Computed values

## Li2TiCl6 (P-31m)
r2SCAN meta-GGA results
calculated least direct gap: 2.19 eV

## Th2C (Fd-3m)
r2SCAN meta-GGA results
net magnetic moment: 0.19 μB per atom